{"compound": "ZnSiN2", "space_group": "P3m1", "method": "PBEsol", "bulk modulus [GPa]": 184}
{"compound": "ordered Zn0.25Cd0.75As2", "space_group": "#21", "method": "PBEsol", "bulk modulus [GPa]": 47}
{"compound": "Bi2AuAgSr2", "space_group": "#187", "method": "PET-OMAD-S (machine-learned potential)", "bulk modulus [GPa]": 42}
{"compound": "ordered LaAl0.5Ga0.5O3", "space_group": "#12", "method": "MACE-MPA-0 (machine-learned potential)", "bulk modulus [GPa]": 178}
{"compound": "Ga2InSe3", "space_group": "#8", "method": "PET-OMat-S+D3(BJ) (machine-learned potential)", "bulk modulus [GPa]": 29}
{"compound": "ordered Sn0.125Ge0.875", "space_group": "#215", "method": "PBE", "bulk modulus [GPa]": 54}
{"compound": "ordered Ga0.8Al0.2Sb", "space_group": "#160", "method": "PET-OMat-S+D3(BJ) (machine-learned potential)", "bulk modulus [GPa]": 49}
{"compound": "ordered In0.6Al0.4As0.8Sb0.2", "space_group": "#8", "method": "PBEsol", "bulk modulus [GPa]": 59}
{"compound": "chalcopyrite magnesium silicon diphosphide", "method": "PBEsol", "bulk modulus [GPa]": 76}
{"compound": "Mg3La", "space_group": "Fm-3m", "method": "r2SCAN", "bulk modulus [GPa]": 39}
{"compound": "Hg5Se4Te", "space_group": "I-4m2", "method": "MACE-MPA-0 (machine-learned potential)", "bulk modulus [GPa]": 39}
{"compound": "Ru3MoSi4", "space_group": "#187", "method": "PET-OMat-S (machine-learned potential)", "bulk modulus [GPa]": 204}
{"compound": "PbCd3Se4", "space_group": "#221", "method": "PET-OMAD-S (machine-learned potential)", "bulk modulus [GPa]": 64}
{"compound": "Hg3Cd3Se2STe3", "space_group": "#8", "method": "PET-OMat-S (machine-learned potential)", "bulk modulus [GPa]": 39}
{"compound": "ordered CdSe0.25S0.5Te0.25", "space_group": "#6", "method": "PET-OMat-S (machine-learned potential)", "bulk modulus [GPa]": 44}
{"compound": "InGaScAlO6", "space_group": "Cm", "method": "MACE-MPA-0+D3(BJ) (machine-learned potential)", "bulk modulus [GPa]": 129}
{"compound": "zinc-blende AlAs", "space_group": "F-43m", "method": "PBEsol", "bulk modulus [GPa]": 72, "measured": "bulk modulus 77 GPa (zincblende)"}
{"compound": "BiCu4As2PS4", "space_group": "#6", "method": "PET-MAD-S 1.6 (machine-learned potential)", "bulk modulus [GPa]": 67}
{"compound": "Ge5C3", "space_group": "P-43m", "method": "PBE", "bulk modulus [GPa]": 121}
{"compound": "Ni3FeB4", "space_group": "#38", "method": "SevenNet-l3i5 (machine-learned potential)", "remark": "doubtful: it relaxed to a cell whose proportions differ from the given one's by over 8%", "bulk modulus [GPa]": 258}
{"compound": "TaZr3Hf2N6", "space_group": "#156", "method": "PET-MAD-S 1.6 (machine-learned potential)", "bulk modulus [GPa]": 225}
{"compound": "MoTiN2", "space_group": "#187", "method": "PET-OMAD-S (machine-learned potential)", "bulk modulus [GPa]": 297}
{"compound": "ordered Bi2Te0.5Se0.5", "space_group": "#164", "method": "PET-OMat-S (machine-learned potential)", "bulk modulus [GPa]": 40}
{"compound": "NbTa2C3", "space_group": "#71", "method": "PET-MAD-S 1.6 (machine-learned potential)", "bulk modulus [GPa]": 244}